Computed values

* MoScC2, film with its surfaces parallel to the (11-20) planes, thickness t ≈ 8 Å (ordered-cell indices), Lu substitution at the outermost Sc sites: r²SCAN net magnetic moment μ 0.15 μ_B/atom
* Fe5Ga3N (space group I4mm, #107): SevenNet-0 (machine-learned potential) (remark: doubtful: the cell and its end members may not have kept one structure) ΔH_mix relative to Fe8N (I4/mmm) and Ga8N (I4/mmm) -175.6 meV/atom
* NbK2Cl6(0001) surface (space group P-3m1, #164), 11.3 Å thin film: OFR2 (remark: doubtful: it includes the strain energy of another functional's geometry) γ_surf 0.07 J/m²
* Al3AuPt2Zr3(10-10) surface (space group P-62m, #189), 5.9 Å thin film: HSE06 calculated electronic band gap 0.00 eV
* AuPdCa (space group C2/m, #12), Cd_Au, substituted fraction x = 1/12: HSE12s DOS within ~0.4 eV of E_F 0.287 states/eV per atom
* AlGa2B2As5 (space group R3m, #160): HSE06 calculated largest energy gap near the Fermi level 0.952 eV, calculated energy separation between the highest filled and lowest empty states 0.952 eV
* In4GaAlSb6 (space group Pmm2), Mg substituting for In (site 2 of 4), 1 in 8: SevenNet-0 (machine-learned potential) substitution energy E_sub -0.44 eV
* Pb2Mg2S3Se (space group Pm, #6), neutral Se_S (site 3 of 3), 32-atom cell, chemical potentials of the pure elements: PET-OMat-S (machine-learned potential) E_form 0.24 eV
* Li2GeZrSe4 (space group P2/m, #10): LDA calculated energy separation between the highest filled and lowest empty states 0.000 eV
* Cu3Ge (space group P63/mmc, #194), neutral V_Ge, Cu-rich limit, 24-atom supercell: GGA-PBEsol E_form 1.17 eV
* NiRb2Cl5(100) surface (space group I4mm, #107), 10.5 Å thin film: vdW-DF2 net magnetic moment μ 0.12 μ_B/atom
* RuNaF6 (space group R-3, #148): WC largest single-site spin moment (m_max) 1.996 Bohr magnetons
* GaMo2C MAX phase, Si_C, substituted fraction x = 1/8: GGA-PBEsol DOS within ~0.4 eV of E_F 0.546 states/eV per atom
* RhRuHf2(110) surface (space group Fm-3m, #225), 9.1 Å thin film: LDA E_vac − E_F 4.50 eV
* Cu2Ag7 (space group C2/m, #12): r²SCAN average bond length from Cu to its 11 closest atoms 2.694 angstrom
* K2Ca2SbBi (space group P4mm): r²SCAN lattice parameter a 5.361 angstrom, lattice constant c 8.343 angstrom
* Sn2Rh4YCa(11-20) surface (space group P-6m2, #187), 11.1 Å thin film: r2SCAN+SOC DOS within ~0.2 eV of E_F 0.624 states/eV per atom
* Ga6NiLa2(110) surface (space group Fm-3m, #225), 12.5 Å thin film: LDA (remark: doubtful: it includes the strain energy of another functional's geometry) γ_surf 1.25 J/m²
* Sn2Ge3Se2Te3 (space group R3m, #160): GGA-PBEsol (remark: without LO-TO splitting) highest optical phonon frequency at Γ 171 cm-1
* Co4AgAl5 (space group P4/mmm), (110) surface, 6.0 Å film: LDA (remark: doubtful: it includes the strain energy of another functional's geometry) γ_surf 2.27 J/m²
* TcRb2Br2I4(110) surface (space group C2/m, #12), 12.3 Å thin film: HSE06 DOS within ~0.2 eV of E_F 0.417 states/eV per atom
* MnCa2O4 (space group Cmce, #64), neutral V_O (6-fold site), cell size N_atoms = 28: GGA-PBEsol (remark: not the ground state; doubtful: the moment doesn't fit the electron count, so bands are partly filled on this k-mesh) net magnetic moment of the simulation cell (spin only) 13.28 Bohr magnetons, largest single-site spin moment (m_max) 3.162 Bohr magnetons
* InIr2Mg (space group Fm-3m, #225): r2SCAN-L DOS within ~0.2 eV of E_F 0.284 states/eV per atom, average v_F 9.122 10⁵ m/s
* hexagonal InGdO3: M06-SX calculated largest energy gap near the Fermi level 3.652 eV, calculated energy separation between the highest filled and lowest empty states 3.652 eV, largest single-site spin moment (m_max) 6.889 Bohr magnetons